Crystal & Space group & Method & Remark & Mixing energy relative to Cd$_2$Hg$_8$S$_8$TeSe and Cd$_2$Mg$_8$S$_8$TeSe in the Pm structure [meV per atom] \\
\hline
Cd$_2$Mg$_5$Hg$_3$S$_8$TeSe & Pm & PBE+D3(BJ) & doubtful: it includes the strain energy of another functional's geometry & 10.49 \\